We ran DFT (r2SCAN) on CuPdLiH2 (P3m1, no. 156) and found that its formation enthalpy is -0.2 eV/atom.

When K3Ta3O12B2 (P-62m, no. 189) is calculated with HSE06, on the structure from r2SCAN, the high-frequency dielectric constant (HSE06) is 3.64.

When SrCaTl14 (P-6m2) is calculated with DFT (r2SCAN), the crystallographic density D_x is 10.39 g/cm^3, the energy relative to competing phases is 18 meV per atom, the cohesive energy (E_coh) is 2.20 eV/atom and the density of states at the Fermi level is 0.53 per eV per atom.

When Co4YB4 (P4_2/nmc, no. 137) is calculated with DFT (r2SCAN), the crystallographic density D_x is 7.07 g/cm^3, the energy relative to competing phases is 17 meV per atom and the density of states at the Fermi level is 0.36 per eV per atom.

We ran r2SCAN, for the best-conducting or the mean polarisation on Sc4S5 (I4/m, no. 87) and found that its energy of the first plasmon for the polarisation of highest conductivity or averaged over polarisations is 1.75 eV.

When Au3Ba2Na (P-3m1, no. 164) is calculated with DFT (r2SCAN), the crystallographic density D_x is 8.32 g/cm^3, the energy relative to competing phases is 38 meV per atom, the cohesive energy (E_coh) is 3.20 eV/atom and the density of states at the Fermi level is 0.65 per eV per atom.

When potassium tetracyanoplatinate(II) (K2Pt(CN)4) (P2_1/c, no. 14) is calculated with hybrid DFT (HSE06), the formation enthalpy is -0.2 eV/atom.

When ZnNiMgGe (F-43m, no. 216) is calculated with DFT (r2SCAN), the atomic volume is 14 Å³/atom.